Calculated properties

[LDA] NiPt4Al5 (P3m1) (remark: doubtful: it includes the strain energy of another functional's geometry): ΔH_f = -0.5 eV atom⁻¹